Simulation summary

* CaCuSb (P6_3/mmc), (11-20) face, 8.8 Å film: HSE06 calculated band gap 1.4 eV
* Mn2Co2SiGe (Pmn2_1): GAM calculated band gap 0.0 eV
* Ga4N3P (Pm): LDA calculated band gap 0.0 eV
* Sr2IrZn (R3m), (11-20) surface, 6.5 Å film: HSE06 calculated band gap 0.0 eV
* Rb2TaF2Br4 (C2/m), (110) face, 5.9 Å film: HSE06 calculated band gap 0.0 eV
* Rh3Cu7 (C2/m): r²SCAN+SOC calculated band gap 0.0 eV
* KSbF6 (Fm-3m): LDA calculated band gap 5.3 eV
* YSc2In2N5 (I4/mmm), (110) face, 7.0 Å film: r²SCAN calculated band gap 0.6 eV